Simulation summary

| crystal | space group | system | functional | remark | direct non-radiative multiphonon capture cross-section for holes at room temperature, defect initially in charge state 0 [cm²] |
|---|---|---|---|---|---|
| 4H-SiC | P63mc | As on Si's site next to interstitial H, on the quasi-cubic site of Si, net spin 1 μB at charge +1 and 0 μB at charge 0, in a metastable form at charge +1 | DD-r2SCAN + one-dimensional multiphonon theory with HSE06 coupling | one charge is never the lowest (negative U); such values missed their lab check badly, and real capture can be far faster | 1.8e-16 |